Calculated properties

Q: What does LDA on r2SCAN+rVV10 geometries give for a shorted FeCAP made of (001)-oriented Pca21 Hf0.5Zr0.5O2 and Mo(110) electrodes (8 cation planes thick, ordered alloy, bcc Mo strained to fit the film, abrupt single-domain model, polarization counted from cubic fluorite, with Mo in place of all the outermost cations and 1 O added for each outermost cation at its top interface, polarized away from the top interface) (remark: the same calculation in HSE06 missed its lab check; sensitive to spin; the film became distorted at an interface)?
A: The electron Schottky barrier height with polarization pointing away from the interface is 2.31 eV, the electron injection barrier at the electrode to which the polarization points is 1.12 eV, the p-type SBH (polarization away from the interface) is 1.70 eV and the p-type Schottky barrier with polarisation pointing towards the interface is 2.88 eV.